Computed values

InGaZnO4 (amorphous, low density, 4.75 g/cm³), Zn atom (bonded to 4 O; 3.91 Å from the defect) at an O vacancy (charge 0; the missing O was bonded to 1 In and 2 Ga; nearest metals Ga at 1.5 Å, In at 1.9 Å, Ga at 2.7 Å, Zn at 3.2 Å and Zn at 3.3 Å) by r²SCAN (remark: such values missed their lab check; a learned potential made the glass) → ⁶⁷Zn C_Q 22.0 MHz, asymmetry parameter η of the electric field gradient tensor 0.64